{"formula": "otherwise hydrogen-covered silicon (110) surface", "case": "reaction Ge2H6(g) → Ge2H5* + H* (dissociative adsorption) at two top atoms that surface each other across a trough (bare Si and bare Si), slab model with a 1.25 nm² lateral cell", "xc": "transition-state theory on HSE06-D3(BJ)//r2SCAN+rVV10", "remark": "r2SCAN+rVV10 missed its lab check on barriers; a barrierless path may exist", "log10 of the rate constant of crossing the barrier in s⁻¹ (from the adsorbed state, 800 °C)": 12.0, "log10 of the rate constant of crossing the barrier in s⁻¹ (from the adsorbed state, 1000 °C)": 12.1}
{"formula": "gaseous tetramethylethylenediamine (tmeda)", "case": "C atom (bonded to 3 H and N; one of 4 alike), gas phase, single molecule", "xc": "RPBE ΔSCF on r2SCAN+rVV10 geometries", "core-level C 1s binding energy (from the vacuum level, calibrated to one measured line) [eV]": 291.10, "core-level C 1s binding-energy shift (relative to C bonded to 4 H in gaseous CH4) [eV]": 0.25}
{"formula": "interstitial H near the interface of Al2O3 on As-terminated In0.5Ga0.5As(001)", "case": "1.6 Å into the In0.5Ga0.5As from interface 2, the lower As-terminated (001) face of In0.5Ga0.5As against Al2O3, bonded to 1 As at charge +1, bonded to 1 As at charge -1, Fermi level at the VBM of In0.5Ga0.5As, against H2 molecules", "xc": "HISS", "remark": "one site in one model; not checked against measurements", "formation energy (charge +1) [eV]": -0.45, "formation energy (charge 0) [eV]": 0.30}
{"formula": "TaN", "sg": "P-6m2, hexagonal", "case": "freestanding [2-1-10]-oriented nanowire, 1.14 nm in diameter,, Ta14N14 per period, 28 atoms in total", "xc": "RPBE on rescaled r2SCAN geometries", "remark": "this method missed its lab check on elements' work functions", "work function [eV]": 4.36}
{"formula": "β-Si3N4(0001) with 6.0 NH2 and 6.0 NH per nm²", "case": "reaction N-H* + SiPh(OMe)3 → N-SiPh(OMe)2* + MeOH (first ligand exchange), 1.50 nm² cell", "xc": "transition-state theory on rev-vdW-DF2//r2SCAN+rVV10", "remark": "r2SCAN+rVV10 missed its lab check on barriers; a higher saddle may lie on the way", "log10 of the rate constant of crossing the barrier in s⁻¹ (from the adsorbed state, 100 °C)": -0.8, "log10 of the rate constant of crossing the barrier in s⁻¹ (from the adsorbed state, 200 °C)": 1.9, "log10 of the rate constant of crossing the barrier in s⁻¹ (from the adsorbed state, 300 °C)": 3.7, "log10 of the rate constant of crossing the barrier in s⁻¹ (from the adsorbed state, 400 °C)": 5.0}
{"formula": "CSL Σ=3 asymmetric tilt boundary in fcc Al, with (11 11 -7) of one grain facing (-1 -1 17) of the other and a common [1-10] tilt axis", "xc": "r²SCAN", "remark": "this method missed its lab check; may include another fault beside the boundary; a lower structure may exist", "grain boundary energy [J/m²]": 0.487, "excess volume per area [Å]": 0.16}
{"formula": "the reaction Ru(EtCp)* + O* → Ru* + cyclo[C(CH2CH3)(O)CHCHCHCH]* on Ru(10-15)", "xc": "harmonic transition-state theory on optB88-vdW//rev-vdW-DF2", "remark": "the same calculation in rev-vdW-DF2 missed its lab check on barriers; the saddle is only one stage's, and another may be higher; the barrier may be far too high, as the path may not begin at the reactant's lowest pose; DFT didn't follow the whole path", "log10 of the forward rate constant in s⁻¹ (200 °C, per site at unit coverages)": -15.5, "log10 of the forward rate constant in s⁻¹ (300 °C, per site at unit coverages)": -10.5, "log10 of the forward rate constant in s⁻¹ (400 °C, per site at unit coverages)": -7.1, "log10 of the backward rate constant in s⁻¹ (300 °C, per site at unit coverages)": 5.4}
{"formula": "AlAs", "case": "F_i diffusion, path: the lowest for long-range travel, charge -1", "xc": "GGA-PBEsol", "remark": "not checked against measurements", "migration barrier [eV]": 1.24, "migration volume (positive if pressure raises the barrier) [Å³]": 1.3, "slope of the migration barrier with tensile biaxial strain in the (001) plane (minimum over orientations) [meV/%]": -78, "slope of the migration barrier with tensile biaxial strain in the (001) plane (maximum over orientations) [meV/%]": 30, "slope of the migration barrier with tensile strain under uniaxial stress along [110] (minimum over orientations) [meV/%]": -97, "slope of the migration barrier with tensile strain under uniaxial stress along [110] (maximum over orientations) [meV/%]": 21}
{"formula": "aqueous half-reaction [CrO3F2]²⁻ + H2O + 3 H⁺ + 3 e⁻ ⇌ [CrF2(OH)3(H2O)]²⁻", "xc": "ωB97M-V/SMD//B3LYP-D4 with 12 explicit outer waters", "remark": "the method's mean absolute error on like measurements is 0.19 V", "standard reduction potential vs SHE [V]": 1.70}
{"formula": "a-InGaZnO4 at a low density of 5.53 g/cm³", "case": "10 non-hydroxyl O atoms (those within 4 Å of the defect) at interstitial H (charge -1; as a hydroxyl; nearest metals Ga at 2.4 Å, In at 2.6 Å, In at 2.8 Å, Ga at 2.8 Å and In at 2.8 Å)", "xc": "r²SCAN", "remark": "not checked against measurements; a learned potential made the glass; the structure isn't a minimum in HSE06; metals trap two of the electrons, and in HSE06 such forms are almost never as stable as charge +1; includes a lasting rearrangement of the glass; without the cell's charged background, about 0.2 eV higher per unit of positive charge", "mean initial-state O 1s binding-energy shift (relative to the same atoms without the defect) [eV]": -0.14}
{"formula": "Rh", "sg": "Fm-3m, cubic", "case": "free-standing (110) nanofilm (thickness 0.67 nm), thickness: 5 atomic layers, top-side adsorbate: ordered H at 9.8 atoms/nm², temperature: 300 K, transport direction: [001]", "xc": "PBEsol on rescaled r2SCAN geometries", "remark": "not checked against measurements; functionals differ widely on its moments", "ballistic conductance per width [G₀/nm]": 10.1, "ballistic conductance per cross-sectional area [×10¹⁵ S/m²]": 1.17, "ratio to the bulk's ballistic conductance per area": 0.489, "ratio to the bulk's conductivity (at the same constant relaxation time)": 0.242, "ratio to the clean film's ballistic conductance (along the same crystal direction)": 0.743}
{"formula": "interstitial O in amorphous In-Ga-Zn oxide (In:Ga:Zn = 5:1:3)", "case": "at a site where it rests at charge 0 as a peroxide ion, with O bonded to Zn at 2.02 Å, Zn at 2.03 Å, In at 2.40 Å, and O bonded to In at 2.13 Å, In at 2.14 Å, Fermi level at the conduction band minimum, against ½O2", "xc": "DD-PBE0", "remark": "a learned potential made the glass; not checked against measurements, and a related check on crystals missed; one site in one model", "formation energy (charge 0) [eV]": 0.88}
{"formula": "Si4O5N2 on Si(001)", "case": "Si dangling bond (backed by three Si, a centre of the Pb family) near the interface, 0.9 Å into the Si from interface 1, total charge 0, reaction: Si• + HF → Si-F + H", "xc": "RPBE + transition-state theory with a kT/h prefactor", "remark": "one path at one site in one model; a route with other bond changes is lower; the released atom ends up bonded, not free; not checked against measurements", "log10 of the zero-point-corrected forward rate per second (at 125 °C)": 8.7, "log10 of the zero-point-corrected forward rate per second (at 400 °C)": 10.6, "log10 of the zero-point-corrected reverse rate per second (at 125 °C)": -0.5, "log10 of the zero-point-corrected reverse rate per second (at 400 °C)": 5.2}
{"formula": "fcc Co(111)", "xc": "RPBE", "work function [eV]": 4.82}
{"formula": "low quartz (SiO2)", "case": "interstitial Ir (Ir_i), global-minimum configuration found for each charge state", "xc": "r²SCAN", "remark": "not checked against measurements", "relaxation volume (charge +1, Fermi level at the valence band top) [Å³]": 20.1, "relaxation volume (charge +1, Fermi level at the conduction band bottom) [Å³]": 35.0}
{"formula": "pair of neutral Be and Sr atoms in vacuum", "case": "lowest state identified, spin-unrestricted SCF", "xc": "scalar-relativistic r2SCAN", "net number of unpaired spins (2 Å apart)": 2, "net number of unpaired spins (2.2 Å apart)": 2, "net number of unpaired spins (2.4 Å apart)": 2, "net number of unpaired spins (2.6 Å apart)": 2}